Relaxed structures from a DFT study of these cases:
- a Si vacancy with added 2 H near the interface of Si2N2O on Si(001)
- a Si vacancy near the interface of Si2N2O on Si(001)

They can include metastable forms and reference structures, such as a clean host or a free molecule. Learned potentials proposed many of the starting structures, and made any amorphous part.

A periodic cell (H10N50O25Si160, charge -1, net moment 1 μB), relaxed in r2SCAN:
245
Lattice="11.5491 0 0 0 11.5491 0 -0.0578 0.2343 28.0609" pbc="T T T"
O 7.359 7.476 0.105
N 11.327 0.234 0.168
N 3.502 3.333 0.356
Si 9.494 3.912 0.718
Si 6.537 11.486 0.669
Si 1.383 0.335 0.889
Si 5.101 3.699 0.918
Si 5.894 7.63 0.865
Si 1.368 7.769 0.909
Si 9.7 0.1 0.981
Si 10.482 7.807 0.987
Si 2.077 4.023 1.137
Si 1.902 9.811 2.032
Si 5.817 1.81 2.1
Si 9.625 5.869 2.073
Si 5.963 9.646 2.091
Si 9.528 2.063 2.246
Si 5.586 5.708 2.18
Si 9.759 9.675 2.243
Si 1.675 2.086 2.408
Si 1.927 5.979 2.361
Si 7.645 5.81 3.434
Si 3.901 9.757 3.372
Si 3.811 1.916 3.48
Si 7.626 1.988 3.585
Si 11.478 5.77 3.588
Si 7.787 9.618 3.558
Si 0.096 9.749 3.606
Si 11.363 2.04 3.737
Si 3.83 5.926 3.686
Si 3.833 0.043 4.879
Si 3.837 3.879 4.865
Si 7.673 3.937 4.888
Si 7.681 7.701 4.893
Si -0.007 7.763 4.898
Si 3.871 7.895 4.906
Si 7.701 11.579 4.902
Si 11.514 0.073 5.006
Si 11.479 3.945 5.042
Si 5.762 0.057 6.25
Si 5.748 3.936 6.244
Si 1.929 0.067 6.289
Si 1.931 3.892 6.265
Si 9.543 3.936 6.326
Si 9.608 7.744 6.262
Si 1.929 7.781 6.259
Si 5.775 7.799 6.287
Si 9.579 11.591 6.326
Si 1.924 1.993 7.643
Si 5.767 2.007 7.601
Si 1.946 5.827 7.604
Si 5.743 5.843 7.629
Si 1.903 9.691 7.646
Si 9.58 1.995 7.654
Si 9.593 5.85 7.664
Si 5.77 9.716 7.654
Si 9.578 9.656 7.655
Si 3.852 2.02 8.982
Si 7.66 2.006 9.01
Si 11.527 1.998 8.983
Si 0.008 5.809 8.961
Si 3.832 5.819 9.006
Si 7.667 5.842 9.009
Si 3.837 9.703 9.008
Si 7.673 9.7 9.035
Si 11.522 9.669 8.993
Si 3.839 0.116 10.345
Si 0.014 7.717 10.321
Si 3.832 7.751 10.335
Si 11.509 11.618 10.322
Si 7.68 0.098 10.378
Si -0.014 3.911 10.369
Si 3.823 3.904 10.401
Si 7.678 3.916 10.394
Si 7.648 7.756 10.362
Si 9.622 7.719 11.636
Si 1.884 0.138 11.658
Si 5.748 0.098 11.731
Si 9.619 0.101 11.725
Si 5.723 7.706 11.722
Si 1.926 7.751 11.704
Si 1.881 3.929 11.771
Si 5.751 3.905 11.766
Si 9.621 3.887 11.762
Si 9.635 9.649 12.946
Si 1.914 9.75 12.945
Si 5.707 9.669 12.983
Si 1.842 1.994 13.128
Si 5.886 1.998 13.112
Si 5.724 5.803 13.15
Si 1.955 5.867 13.132
Si 9.589 5.851 13.062
Si 9.702 1.976 13.191
H 3.176 1.964 13.79
Si 7.679 9.529 14.208
Si 3.784 9.702 14.334
Si 0.013 9.823 14.279
Si 11.512 5.979 14.389
Si 7.766 1.936 14.537
Si 7.686 5.753 14.463
Si 3.849 5.744 14.591
Si 0.031 2.059 14.699
H 3.955 1.18 15.545
Si 7.666 11.354 15.596
Si 7.613 7.724 15.729
Si 3.783 7.799 15.702
Si -0.001 7.992 15.666
Si 7.794 3.885 15.924
Si 0.066 4.202 15.877
Si 11.468 11.5 15.934
Si 3.846 11.317 16.005
Si 3.74 3.915 16.089
Si 9.572 8.216 16.905
Si 5.896 10.628 16.942
Si 1.869 7.872 17.1
Si 5.663 8.144 17.057
Si 5.816 3.71 17.213
Si 9.384 11.118 17.159
Si 9.754 4.414 17.302
Si 1.897 4.683 17.344
Si 1.841 11.093 17.275
O 9.3 1.003 18.002
N 1.886 9.443 18.005
N 1.686 6.346 18.062
N 9.115 9.589 18.052
N 6.077 2.197 18.259
H 10.08 3.357 18.285
O 5.327 7.27 18.445
O 1.507 3.551 18.522
Si 9.776 6.577 18.464
N 1.933 0.673 18.608
N 6.321 4.7 18.637
Si 6.157 0.506 18.722
N 8.264 7.159 19.087
Si 1.738 2.229 19.408
Si 5.509 5.975 19.426
Si 8.855 1.459 19.481
Si 6.645 3.264 19.489
Si 8.302 8.851 19.474
N 4.857 11.22 19.61
Si 3.316 0.356 19.712
Si 1.11 6.572 19.696
N 11.011 7.049 19.667
Si 1.647 9.463 19.703
N 7.505 0.479 19.876
H 7.912 6.675 19.908
O 6.819 9.385 19.943
N 3.375 2.06 19.975
N 8.246 3.014 19.964
N 4.114 5.146 20.016
O 0.07 9.67 20.054
O 10.126 1.171 20.45
N 2.098 7.926 20.369
N 2.518 10.642 20.614
Si 4.126 3.421 20.666
Si 10.839 8.407 20.731
Si 5.511 10.017 20.744
O 5.718 3.12 20.843
N 1.338 5.329 20.802
O 6.275 6.483 20.839
N 0.811 2.496 20.941
N 9.22 8.791 20.951
Si 2.999 5.48 21.253
N 4.726 8.599 21.443
Si 7.496 0.342 21.588
Si 10.849 2.077 21.588
Si 8.43 3.27 21.674
O 10.042 3.502 21.791
Si 1.342 3.909 21.782
Si 3.075 8.137 21.82
N 3.059 3.883 21.884
N 6.03 11.139 21.99
H 7.691 4.442 22.121
Si 5.909 7.46 22.107
O -0.027 8.206 22.198
Si 2.421 10.786 22.285
N 8.714 10.984 22.343
N 8.036 1.778 22.492
N 3.052 6.589 22.532
Si 8.679 9.3 22.486
O 3.611 11.736 22.735
N 7.164 8.485 22.76
O 1.072 11.423 22.856
N 2.594 9.27 23.002
Si 5.136 0.327 23.217
N 10.751 1.431 23.216
Si 9.136 0.726 23.407
N 5.174 2.038 23.389
H 6.048 2.545 23.391
N 0.806 4.264 23.442
N 5.381 6.392 23.471
H 6.77 8.837 23.634
Si 11.096 8.083 23.754
Si 0.809 1.093 23.89
O 7.947 6.066 23.866
N 10.533 6.504 23.943
N 9.729 9.13 23.924
N 2.201 2.126 23.964
Si 3.775 5.978 23.995
Si 3.875 2.611 24.297
N 3.497 4.318 24.45
Si 11.317 5.106 24.426
Si 6.526 5.972 24.612
Si 1.891 3.679 24.668
Si 2.192 9.371 24.652
Si 9.209 5.947 24.824
N 5.406 11.355 24.816
N 0.876 8.226 24.857
N 8.519 11.573 24.907
N 9.871 4.357 25.017
H 1.778 10.704 24.971
H 5.21 10.411 25.121
O 6.551 4.47 25.225
Si 9.202 10.041 25.284
N 3.208 6.789 25.416
O 0.562 0.726 25.455
O 3.457 9.304 25.746
O 6.435 7.112 25.781
N 0.664 5.543 25.881
Si 1.51 6.99 25.879
N 4.125 2.077 25.968
Si 5.413 0.974 26.067
N 6.858 1.956 26.147
O 8.075 9.198 26.118
O 8.918 6.689 26.243
N 9.787 1.744 26.328
N 1.629 3.246 26.337
O 10.41 10.496 26.287
Si 8.252 0.984 26.368
Si 9.758 3.438 26.445
Si 10.973 0.484 26.544
Si 6.872 3.624 26.596
Si 7.701 7.708 26.606
Si 3.551 7.948 26.653
Si 2.939 2.436 27.141
Si 0.794 4.425 27.258
N 8.366 3.888 27.364
N 1.991 7.676 27.396
O 5.442 11.655 27.457
O 5.779 4.24 27.575
H 10.028 8.181 27.634
N 10.785 3.985 27.696
O 4.718 8.027 27.733
O 2.406 1.014 27.784
N 8.138 0.288 28.003

A periodic cell (H10N50O25Si160, charge +2), relaxed in r2SCAN:
245
Lattice="11.5491 0 0 0 11.5491 0 -0.0578 0.2343 28.0609" pbc="T T T"
O 7.363 7.468 0.112
N 11.325 0.238 0.177
N 3.498 3.334 0.368
Si 9.489 3.917 0.71
Si 6.542 11.485 0.668
Si 1.38 0.338 0.89
Si 5.099 3.699 0.918
Si 5.899 7.627 0.865
Si 1.369 7.77 0.907
Si 9.701 0.103 0.982
Si 10.481 7.81 0.986
Si 2.073 4.029 1.138
Si 1.9 9.81 2.039
Si 5.815 1.809 2.103
Si 9.625 5.874 2.073
Si 5.964 9.642 2.097
Si 9.527 2.07 2.248
Si 5.593 5.707 2.187
Si 9.76 9.674 2.246
Si 1.677 2.092 2.412
Si 1.926 5.985 2.366
Si 7.652 5.811 3.437
Si 3.902 9.757 3.368
Si 3.812 1.912 3.476
Si 7.627 1.987 3.582
Si 11.474 5.772 3.587
Si 7.791 9.62 3.559
Si 0.094 9.749 3.607
Si 11.362 2.038 3.733
Si 3.833 5.924 3.684
Si 3.836 0.042 4.875
Si 3.838 3.877 4.859
Si 7.675 3.937 4.889
Si 7.687 7.701 4.901
Si -0.009 7.761 4.905
Si 3.872 7.895 4.903
Si 7.701 11.579 4.902
Si 11.517 0.074 5.006
Si 11.484 3.946 5.039
Si 5.762 0.057 6.244
Si 5.75 3.936 6.236
Si 1.932 0.065 6.281
Si 1.935 3.89 6.257
Si 9.55 3.93 6.322
Si 9.61 7.746 6.274
Si 1.93 7.78 6.253
Si 5.776 7.8 6.284
Si 9.581 11.593 6.322
Si 1.929 1.99 7.63
Si 5.769 2.008 7.589
Si 1.948 5.824 7.593
Si 5.74 5.84 7.621
Si 1.909 9.69 7.636
Si 5.768 9.72 7.648
Si 9.589 1.991 7.656
Si 9.594 5.836 7.669
Si 9.585 9.672 7.664
Si -0.004 1.993 8.982
Si 3.855 2.018 8.964
Si 7.659 2.007 9.001
Si 0.022 5.809 8.954
Si 3.83 5.823 8.996
Si 7.66 5.845 8.999
Si -0.012 9.666 8.99
Si 3.835 9.698 8.999
Si 7.666 9.697 9.029
Si 3.845 0.12 10.322
Si 0.01 7.715 10.308
Si 3.833 7.75 10.329
Si 7.658 7.758 10.349
Si 11.52 11.621 10.325
Si 7.699 0.106 10.369
Si -0.017 3.901 10.36
Si 3.824 3.896 10.377
Si 7.694 3.911 10.383
Si 9.625 7.718 11.626
Si 1.923 0.111 11.678
Si 5.734 7.705 11.698
Si 1.92 7.757 11.681
Si 5.739 11.604 11.717
Si 9.628 11.633 11.722
Si 1.906 3.946 11.778
Si 5.739 3.925 11.751
Si 9.629 3.901 11.758
Si 9.637 9.638 12.946
Si 1.599 1.996 13.034
Si 6.055 1.982 12.99
Si 5.723 9.643 12.992
Si 1.907 9.724 12.962
Si 9.708 1.978 13.145
Si 5.76 5.819 13.133
Si 1.92 5.888 13.123
Si 9.588 5.862 13.061
Si 7.691 9.517 14.213
Si 3.788 9.674 14.328
Si 0.004 9.828 14.282
Si 11.498 6.001 14.399
Si 3.849 5.83 14.512
Si 7.696 5.762 14.472
Si 7.778 1.916 14.572
Si -0.001 2.055 14.763
H 3.978 1.109 15.372
H 3.313 2.929 15.54
Si 7.666 11.332 15.608
Si 7.614 7.725 15.747
Si 3.779 7.812 15.731
Si -0.016 8.006 15.681
Si 7.822 3.891 15.923
Si 0.025 4.227 15.884
Si 3.841 11.304 15.98
Si 11.452 11.479 15.954
Si 3.774 4.182 16.208
Si 9.567 8.215 16.931
Si 5.888 10.633 16.953
Si 1.85 7.89 17.116
Si 5.667 8.147 17.075
Si 9.373 11.115 17.189
Si 5.89 3.66 17.252
Si 9.744 4.418 17.347
Si 1.835 11.105 17.289
Si 1.799 4.723 17.407
O 9.287 1.007 18.006
N 1.889 9.456 18.005
N 1.658 6.363 18.079
N 9.105 9.587 18.059
N 6.086 2.185 18.267
H 10.098 3.331 18.282
O 5.318 7.244 18.431
O 1.496 3.531 18.509
Si 9.773 6.585 18.503
N 1.935 0.679 18.605
N 6.315 4.687 18.634
Si 6.161 0.49 18.751
N 8.252 7.161 19.094
Si 1.731 2.224 19.435
Si 5.506 5.968 19.444
Si 8.86 1.457 19.5
Si 6.651 3.256 19.518
Si 8.292 8.852 19.499
N 4.854 11.214 19.612
Si 3.316 0.356 19.728
Si 1.099 6.588 19.74
N 11 7.052 19.692
Si 1.638 9.472 19.716
N 7.507 0.478 19.886
H 7.895 6.681 19.917
O 6.805 9.389 19.927
N 3.378 2.063 19.967
N 8.253 3.017 19.969
N 4.108 5.136 20.008
O 0.055 9.669 20.032
O 10.139 1.167 20.447
N 2.091 7.935 20.374
N 2.505 10.65 20.618
Si 4.122 3.415 20.682
N 1.34 5.32 20.801
O 6.276 6.478 20.84
Si 10.83 8.425 20.751
Si 5.509 10.011 20.764
N 0.813 2.494 20.947
O 5.716 3.117 20.852
N 9.209 8.796 20.963
Si 3.002 5.476 21.26
N 4.724 8.589 21.438
Si 7.496 0.341 21.607
Si 10.851 2.069 21.601
Si 8.44 3.275 21.691
O 10.053 3.5 21.786
Si 1.34 3.906 21.803
Si 3.075 8.139 21.835
N 3.059 3.881 21.889
N 6.027 11.141 21.994
H 7.698 4.451 22.121
Si 5.906 7.453 22.121
O -0.025 8.234 22.207
Si 2.42 10.792 22.296
N 8.716 10.985 22.352
N 8.043 1.779 22.494
N 3.05 6.587 22.533
Si 8.672 9.303 22.508
O 3.612 0.206 22.705
N 7.152 8.493 22.76
O 1.069 11.424 22.861
N 2.606 9.276 23.01
Si 5.129 0.335 23.222
N 10.753 1.431 23.225
Si 9.14 0.725 23.421
N 5.173 2.046 23.391
H 6.053 2.541 23.441
N 0.804 4.263 23.447
N 5.378 6.388 23.472
H 6.752 8.848 23.63
Si 11.097 8.092 23.768
Si 0.812 1.091 23.903
O 7.944 6.072 23.865
N 10.535 6.51 23.938
N 9.722 9.13 23.938
N 2.2 2.128 23.969
Si 3.774 5.978 24.005
Si 3.875 2.614 24.308
Si 11.315 5.111 24.427
N 3.493 4.32 24.454
Si 6.526 5.971 24.617
Si 1.889 3.681 24.678
Si 2.2 9.379 24.665
Si 9.209 5.955 24.821
N 5.393 11.357 24.817
N 0.879 8.237 24.863
N 8.516 11.574 24.915
N 9.869 4.363 25.016
H 1.798 10.719 24.971
H 5.211 10.409 25.12
O 6.549 4.468 25.225
Si 9.196 10.042 25.299
N 3.208 6.794 25.418
O 0.564 0.724 25.466
O 6.431 7.111 25.786
O 3.46 9.307 25.76
N 0.667 5.545 25.88
Si 1.511 6.995 25.881
N 4.125 2.08 25.977
Si 5.409 0.971 26.074
O 8.066 9.203 26.132
N 6.854 1.955 26.155
O 8.919 6.696 26.242
N 9.787 1.748 26.334
N 1.627 3.246 26.345
O 10.404 10.499 26.302
Si 8.252 0.989 26.371
Si 9.757 3.443 26.442
Si 10.971 0.487 26.548
Si 6.869 3.625 26.598
Si 7.698 7.708 26.608
Si 3.555 7.948 26.659
Si 2.938 2.436 27.146
Si 0.791 4.431 27.257
N 8.363 3.891 27.366
N 1.992 7.675 27.402
O 5.443 11.651 27.464
O 5.777 4.242 27.58
H 10.025 8.184 27.634
N 10.783 3.991 27.698
O 4.716 8.02 27.746
O 2.409 1.016 27.796
N 8.14 0.291 28.013

A periodic cell (H10N50O25Si160, charge +1, net moment 1 μB), relaxed in r2SCAN:
245
Lattice="11.5491 0 0 0 11.5491 0 -0.0578 0.2343 28.0609" pbc="T T T"
O 7.362 7.466 0.111
N 11.326 0.236 0.175
N 3.501 3.333 0.364
Si 9.491 3.915 0.715
Si 6.54 11.483 0.671
Si 1.382 0.335 0.892
Si 5.102 3.7 0.918
Si 5.897 7.625 0.868
Si 1.368 7.769 0.911
Si 9.7 0.101 0.985
Si 10.482 7.808 0.986
Si 2.076 4.025 1.14
Si 1.904 9.81 2.032
Si 5.817 1.809 2.098
Si 9.625 5.871 2.072
Si 5.966 9.642 2.093
Si 9.528 2.066 2.246
Si 5.59 5.705 2.184
Si 9.76 9.674 2.244
Si 1.676 2.088 2.409
Si 1.928 5.981 2.363
Si 7.649 5.81 3.435
Si 3.904 9.756 3.367
Si 3.813 1.915 3.475
Si 7.626 1.988 3.581
Si 11.478 5.77 3.585
Si 7.79 9.617 3.558
Si 0.098 9.747 3.603
Si 11.362 2.04 3.733
Si 3.833 5.925 3.685
Si 3.836 0.043 4.872
Si 3.841 3.876 4.858
Si 7.677 3.935 4.884
Si 7.685 7.7 4.894
Si -0.005 7.762 4.895
Si 3.874 7.896 4.9
Si 7.703 11.579 4.897
Si 11.518 0.073 4.999
Si 11.483 3.945 5.036
Si 5.765 0.056 6.242
Si 5.752 3.937 6.236
Si 1.933 0.065 6.278
Si 1.935 3.892 6.255
Si 9.549 3.933 6.32
Si 9.613 7.745 6.261
Si 1.933 7.781 6.25
Si 5.776 7.8 6.283
Si 9.584 11.591 6.318
Si 1.93 1.991 7.63
Si 5.774 2.007 7.59
Si 9.589 1.991 7.647
Si 1.95 5.826 7.59
Si 5.744 5.841 7.62
Si 1.908 9.69 7.634
Si 5.772 9.719 7.647
Si 9.597 5.844 7.657
Si 9.585 9.663 7.65
Si 0.017 5.812 8.948
Si -0.008 1.994 8.977
Si 3.857 2.018 8.965
Si 7.667 2.004 8.999
Si 3.831 5.823 8.994
Si 7.668 5.846 8.997
Si -0.016 9.668 8.986
Si 3.837 9.7 8.998
Si 7.676 9.698 9.023
Si 3.851 0.119 10.326
Si 0.011 7.716 10.308
Si 3.835 7.75 10.326
Si 7.658 7.758 10.348
Si 11.519 11.621 10.319
Si 7.699 0.098 10.364
Si -0.015 3.908 10.353
Si 3.83 3.9 10.379
Si 7.696 3.914 10.375
Si 9.625 7.721 11.627
Si 1.918 0.114 11.671
Si 5.753 3.919 11.745
Si 5.735 7.71 11.698
Si 1.923 7.758 11.681
Si 5.753 11.614 11.714
Si 9.63 11.636 11.72
Si 1.9 3.945 11.769
Si 9.63 3.901 11.754
Si 9.637 9.642 12.947
Si 1.633 1.998 13.039
Si 5.985 1.987 13.026
Si 1.911 9.73 12.96
Si 5.718 9.651 12.988
Si 5.758 5.814 13.126
Si 1.922 5.886 13.12
Si 9.588 5.859 13.059
Si 9.704 1.979 13.152
Si 7.686 9.52 14.211
Si 3.789 9.676 14.33
Si 0.006 9.827 14.282
Si 11.498 6 14.397
Si 3.85 5.828 14.51
Si 7.693 5.763 14.47
Si 7.768 1.919 14.563
Si 0.006 2.052 14.757
H 3.965 1.105 15.399
H 3.318 2.925 15.56
Si 7.668 11.336 15.605
Si 7.616 7.726 15.743
Si 3.779 7.81 15.733
Si -0.013 8.005 15.679
Si 7.822 3.887 15.919
Si 0.027 4.222 15.881
Si 3.84 11.296 15.993
Si 11.455 11.48 15.955
Si 3.775 4.185 16.213
Si 9.568 8.215 16.927
Si 5.893 10.63 16.952
Si 1.849 7.888 17.114
Si 5.671 8.146 17.073
Si 5.893 3.661 17.25
Si 9.374 11.115 17.184
Si 9.743 4.417 17.342
Si 1.836 11.101 17.289
Si 1.797 4.72 17.405
O 9.289 1.005 18.009
N 1.886 9.451 18.01
N 1.655 6.359 18.081
N 9.105 9.587 18.062
N 6.086 2.184 18.27
H 10.092 3.336 18.286
O 5.32 7.245 18.434
O 1.494 3.53 18.513
Si 9.772 6.586 18.497
N 1.933 0.676 18.61
N 6.316 4.685 18.637
Si 6.162 0.487 18.748
N 8.252 7.159 19.097
Si 1.73 2.221 19.435
Si 5.507 5.968 19.442
Si 8.859 1.455 19.499
Si 6.649 3.254 19.519
Si 8.292 8.852 19.496
N 4.854 11.214 19.616
Si 3.315 0.353 19.728
Si 1.097 6.585 19.737
N 10.998 7.052 19.692
Si 1.638 9.469 19.716
N 7.506 0.476 19.888
H 7.901 6.679 19.922
O 6.806 9.386 19.934
N 3.377 2.061 19.97
N 8.251 3.014 19.973
N 4.109 5.136 20.01
O 0.056 9.67 20.041
N 2.09 7.931 20.377
O 10.136 1.166 20.451
N 2.507 10.646 20.62
Si 4.122 3.414 20.681
N 1.338 5.319 20.802
O 6.275 6.476 20.843
Si 10.829 8.422 20.751
Si 5.508 10.011 20.764
N 0.812 2.492 20.949
O 5.715 3.117 20.854
N 9.208 8.795 20.963
Si 3 5.476 21.259
N 4.723 8.589 21.441
Si 7.496 0.34 21.608
Si 10.85 2.068 21.602
Si 8.438 3.271 21.693
O 10.05 3.499 21.789
Si 1.34 3.905 21.803
Si 3.074 8.137 21.835
N 3.058 3.881 21.889
N 6.027 11.139 21.997
H 7.697 4.447 22.124
Si 5.905 7.453 22.122
O -0.027 8.228 22.208
Si 2.419 10.789 22.297
N 8.716 10.983 22.353
N 8.041 1.777 22.498
N 3.05 6.585 22.533
Si 8.672 9.301 22.507
O 3.611 0.201 22.71
N 7.153 8.489 22.763
O 1.069 11.423 22.861
N 2.603 9.273 23.01
Si 5.129 0.332 23.224
N 10.752 1.429 23.226
Si 9.138 0.723 23.424
N 5.17 2.044 23.39
H 6.051 2.538 23.441
N 0.804 4.262 23.447
N 5.378 6.387 23.473
H 6.758 8.837 23.638
Si 11.095 8.088 23.768
Si 0.811 1.09 23.904
O 7.944 6.069 23.864
N 10.534 6.507 23.94
N 9.722 9.127 23.937
N 2.199 2.128 23.968
Si 3.774 5.976 24.006
Si 3.874 2.611 24.309
Si 11.315 5.108 24.43
N 3.493 4.318 24.454
Si 6.527 5.968 24.617
Si 1.888 3.68 24.68
Si 2.197 9.375 24.666
Si 9.208 5.95 24.822
N 5.394 11.356 24.818
N 0.878 8.232 24.863
N 8.513 11.571 24.916
N 9.869 4.359 25.016
H 1.791 10.713 24.972
H 5.21 10.408 25.122
O 6.551 4.465 25.222
Si 9.196 10.04 25.299
N 3.208 6.793 25.418
O 0.564 0.722 25.466
O 6.432 7.109 25.784
O 3.458 9.306 25.758
N 0.669 5.54 25.88
Si 1.511 6.991 25.883
N 4.125 2.077 25.976
Si 5.41 0.97 26.076
O 8.066 9.198 26.129
N 6.854 1.954 26.152
O 8.918 6.692 26.241
N 9.787 1.745 26.33
N 1.627 3.243 26.345
O 10.406 10.497 26.297
Si 8.251 0.986 26.375
Si 9.756 3.44 26.445
Si 10.972 0.484 26.551
Si 6.869 3.623 26.598
Si 7.698 7.705 26.611
Si 3.554 7.947 26.66
Si 2.939 2.434 27.149
Si 0.792 4.426 27.262
N 8.363 3.888 27.366
N 1.992 7.673 27.401
O 5.443 11.648 27.462
O 5.776 4.244 27.575
H 10.028 8.181 27.634
N 10.783 3.988 27.696
O 4.719 8.021 27.741
O 2.408 1.012 27.791
N 8.139 0.289 28.01

A periodic cell (H10N50O25Si160, charge -2), relaxed in r2SCAN:
245
Lattice="11.5491 0 0 0 11.5491 0 -0.0578 0.2343 28.0609" pbc="T T T"
O 7.356 7.477 0.104
N 11.329 0.234 0.167
N 3.505 3.332 0.354
Si 9.497 3.911 0.725
Si 6.537 11.488 0.673
Si 1.386 0.334 0.891
Si 5.103 3.699 0.922
Si 5.891 7.631 0.868
Si 1.37 7.769 0.913
Si 9.703 0.099 0.985
Si 10.484 7.806 0.992
Si 2.08 4.021 1.14
Si 1.907 9.812 2.034
Si 5.82 1.811 2.105
Si 9.63 5.869 2.079
Si 5.964 9.647 2.095
Si 5.588 5.708 2.184
Si 9.762 9.675 2.248
Si 9.532 2.062 2.252
Si 1.679 2.085 2.411
Si 1.932 5.977 2.363
Si 7.648 5.811 3.441
Si 3.904 9.758 3.378
Si 3.814 1.917 3.487
Si 7.63 1.989 3.591
Si 11.485 5.77 3.593
Si 7.79 9.619 3.563
Si 0.102 9.751 3.609
Si 11.368 2.041 3.743
Si 3.833 5.926 3.692
Si 3.837 0.044 4.887
Si 3.841 3.88 4.873
Si 7.677 3.938 4.896
Si 7.687 7.702 4.9
Si 0.003 7.764 4.902
Si 3.877 7.896 4.914
Si 7.704 11.58 4.909
Si 11.52 0.073 5.013
Si 11.485 3.946 5.049
Si 1.934 0.068 6.298
Si 5.766 0.059 6.261
Si 1.936 3.893 6.275
Si 5.752 3.936 6.255
Si 9.549 3.937 6.334
Si 9.619 7.745 6.263
Si 1.936 7.783 6.27
Si 5.781 7.8 6.297
Si 9.584 11.591 6.333
Si 5.772 2.007 7.616
Si 1.956 5.827 7.616
Si 5.75 5.844 7.639
Si 1.934 1.993 7.655
Si 9.583 1.995 7.662
Si 9.597 5.855 7.668
Si 1.914 9.693 7.659
Si 5.777 9.717 7.665
Si 9.582 9.653 7.659
Si -0.017 1.999 8.989
Si 3.857 2.02 9.002
Si 7.669 2.006 9.023
Si 0.012 5.809 8.968
Si 3.841 5.811 9.023
Si 7.675 5.837 9.018
Si 3.848 9.715 9.027
Si 7.682 9.708 9.045
Si 11.527 9.672 9
Si 0.016 7.719 10.327
Si 3.841 7.752 10.341
Si 11.517 11.62 10.332
Si 3.872 0.123 10.378
Si 7.665 0.097 10.394
Si -0.007 3.912 10.377
Si 3.855 3.9 10.43
Si 7.666 3.917 10.408
Si 7.647 7.757 10.364
Si 9.621 7.719 11.642
Si 9.618 0.108 11.723
Si 1.895 0.152 11.666
Si 5.728 7.708 11.735
Si 1.931 7.754 11.706
Si 5.771 0.187 11.79
Si 5.775 3.82 11.815
Si 1.891 3.919 11.775
Si 9.621 3.88 11.759
Si 9.629 9.654 12.946
Si 1.915 9.756 12.945
Si 5.71 9.699 12.963
Si 5.725 5.774 13.129
Si 9.583 5.844 13.062
Si 1.955 5.863 13.129
Si 1.838 1.998 13.157
Si 9.681 1.974 13.201
Si 5.617 2.006 13.315
H 3.197 1.972 13.783
Si 7.669 9.535 14.209
Si 3.79 9.709 14.328
Si 0.01 9.824 14.275
Si 11.509 5.975 14.385
Si 7.704 1.941 14.454
Si 7.675 5.745 14.461
Si 3.852 5.734 14.583
Si 0.01 2.058 14.69
H 3.896 1.198 15.576
Si 7.66 11.382 15.575
Si 7.609 7.721 15.718
Si 3.779 7.797 15.691
Si -0.005 7.991 15.66
Si 7.791 3.856 15.897
Si 0.063 4.197 15.875
Si 11.458 11.501 15.93
Si 3.827 11.323 16.005
Si 3.726 3.902 16.081
Si 9.565 8.216 16.897
Si 5.892 10.634 16.921
Si 5.659 8.147 17.044
Si 1.863 7.87 17.093
Si 9.37 11.119 17.144
Si 5.814 3.704 17.191
Si 9.741 4.41 17.289
Si 1.898 4.681 17.34
Si 1.832 11.086 17.27
O 9.298 1 18.002
N 1.873 9.437 18.008
N 9.106 9.59 18.049
N 1.679 6.347 18.063
N 6.071 2.193 18.256
H 10.073 3.363 18.283
O 5.323 7.274 18.441
O 1.502 3.553 18.527
Si 9.768 6.574 18.453
N 1.926 0.669 18.608
N 6.313 4.697 18.628
Si 6.153 0.501 18.709
N 8.26 7.157 19.089
Si 1.732 2.226 19.403
Si 5.505 5.975 19.412
Si 8.848 1.459 19.474
Si 6.636 3.263 19.478
Si 8.297 8.851 19.465
N 4.853 11.22 19.607
Si 3.311 0.355 19.704
Si 1.102 6.573 19.69
N 11.003 7.05 19.666
Si 1.641 9.461 19.701
N 7.499 0.476 19.873
H 7.913 6.674 19.911
O 6.815 9.383 19.947
N 3.367 2.057 19.978
N 8.236 3.012 19.962
N 4.109 5.148 20.013
O 0.067 9.673 20.066
N 2.092 7.925 20.372
O 10.115 1.173 20.453
N 2.517 10.641 20.615
Si 4.119 3.423 20.657
Si 10.833 8.405 20.727
Si 5.506 10.018 20.737
O 5.711 3.122 20.839
N 1.331 5.333 20.803
O 6.266 6.481 20.835
N 0.804 2.496 20.943
N 9.215 8.793 20.948
Si 2.994 5.482 21.248
N 4.721 8.601 21.445
Si 7.49 0.342 21.582
Si 10.842 2.08 21.586
Si 8.42 3.268 21.668
O 10.032 3.503 21.793
Si 1.338 3.91 21.778
Si 3.069 8.137 21.817
N 3.055 3.885 21.881
N 6.024 11.137 21.988
H 7.681 4.44 22.119
Si 5.905 7.46 22.1
O -0.035 8.2 22.198
Si 2.417 10.785 22.283
N 8.706 10.984 22.345
N 8.027 1.777 22.491
N 3.05 6.589 22.531
Si 8.674 9.3 22.481
N 7.161 8.481 22.759
O 3.606 11.728 22.751
O 1.068 11.423 22.855
N 2.586 9.267 23
Si 5.134 0.324 23.216
N 10.745 1.432 23.215
Si 9.128 0.727 23.404
N 5.17 2.035 23.388
H 6.042 2.545 23.373
N 0.803 4.265 23.443
N 5.379 6.392 23.47
H 6.766 8.832 23.632
Si 11.092 8.082 23.753
Si 0.803 1.094 23.886
O 7.946 6.066 23.867
N 10.53 6.503 23.947
N 9.725 9.13 23.922
N 2.197 2.126 23.963
Si 3.773 5.978 23.992
Si 3.872 2.61 24.293
N 3.496 4.317 24.448
Si 11.316 5.106 24.429
Si 6.524 5.974 24.61
Si 1.889 3.679 24.666
Si 2.188 9.37 24.65
Si 9.207 5.945 24.827
N 5.412 11.356 24.817
N 0.872 8.225 24.857
N 8.517 11.575 24.908
N 9.87 4.356 25.021
H 1.77 10.701 24.972
H 5.211 10.413 25.123
O 6.552 4.474 25.229
Si 9.201 10.043 25.282
N 3.206 6.788 25.415
O 0.559 0.728 25.453
O 3.454 9.303 25.743
O 6.435 7.116 25.779
N 0.661 5.544 25.885
Si 1.508 6.99 25.88
N 4.124 2.076 25.965
Si 5.415 0.976 26.066
N 6.859 1.959 26.147
O 8.076 9.198 26.118
O 8.914 6.688 26.245
N 9.787 1.744 26.33
N 1.63 3.248 26.336
O 10.41 10.497 26.284
Si 8.253 0.985 26.37
Si 9.758 3.438 26.449
Si 10.974 0.485 26.544
Si 6.874 3.626 26.599
Si 7.699 7.71 26.607
Si 3.55 7.948 26.652
Si 2.94 2.437 27.14
Si 0.796 4.425 27.261
N 8.367 3.888 27.368
N 1.991 7.678 27.396
O 5.444 11.659 27.457
O 5.779 4.241 27.577
H 10.031 8.182 27.638
N 10.787 3.983 27.698
O 4.718 8.027 27.73
O 2.405 1.015 27.781
N 8.139 0.289 28.004
